Calculated properties

α-cristobalite SiO2(101) with 4.9 single silanols per nm², band of the Si-O stretch of OH bonded to Hf and Si (one mode per cell) at the reacting site after the step O-Hf(OMe)3* + H2S → O-Hf(OMe)2(SH)* + MeOH (earlier: Hf(OMe)4 monomer binds at O-H and loses OMe as MeOH), 1.6 nm² cell | DFT (PBEsol) (remark: not checked against measurements; the product may have lower forms; less sure, as it couples to atoms that were held) | IR intensity per cell with the field normal to the surface 31 km/mol